Within r2SCAN, Cu12Fe17RuO40 in C2/m is found to have a bulk modulus of 170 GPa.
Within G₀W₀@r²SCAN (with r²SCAN's spin-orbit coupling added), GeSb2S4 in R-3m, no. 166 is found to have a computed least direct gap by G0W0 with spin-orbit coupling of 0.74 eV and a computed excess of the least direct gap over the band gap by G0W0 with spin-orbit coupling of 0.00 eV.
Within r²SCAN+rVV10, LaNbSe4 in P2/c, no. 13 is found to have a computed band gap of 0.00 eV.
Fe2Rh in Pmma was studied in r2SCAN, where its shear modulus equals 106 GPa and its Young's modulus equals 271 GPa.
Within r2SCAN, the (331) surface of Al11As7Te6 in F-43m (remark: may be polar) is found to have a surface energy of 0.75 J/m2.
Within r²SCAN linear response, CrSi2O5 in C2/m, no. 12 is found to have a magnon speed by linear response of 65.5 km/s.
Ca2VO4F in P21/c, no. 14 was studied in r2SCAN, where its density equals 3.15 g/cm³ and its cohesive energy equals 5.96 eV/atom.
Li3ScP2(0001) in P-3m1, no. 164 was studied in r2SCAN, where its surface energy equals 0.64 J/m2.
Within r2SCAN, Cu3RuO4 in C2/m, no. 12 is found to have a density of 6.26 g/cm³, an energy above competing phases of 32 meV/atom, a cohesive energy of 4.47 eV/atom and a states at Fermi level of 0.15 per eV per atom.
ScAl2Mo3O9 in P-3 was studied in r²SCAN+U, where its energy of formation equals -2.71 eV/atom.
La3Ge2 in I4/mmm, no. 139 was studied in the learned potential PET-MAD, at its own relaxed structure and not DFT's, where its volume in a learned potential, at its own relaxed structure equals 35.15 Å³ per atom, its formation energy in a learned potential, at its own relaxed structures equals -0.666 eV per atom and its energy above rivals in a learned potential, at its own relaxed structures equals 237 meV per atom.
Ti3CrC in P2/m, no. 10 was studied in r2SCAN, where its volume equals 13.8 Å³/atom.